Computed values

According to GGA-PBEsol, KHgSe [C2/m, no. 12] has an average nearest-neighbor distance at the 7-coordinate Se site of 3.094 Å.